Calculated properties

## Ag2UW2O10 (#62)
r²SCAN results
minimum W–O interatomic distance: 1.74 Å
minimum U–O interatomic distance: 1.80 Å
minimum Ag–O interatomic distance: 2.35 Å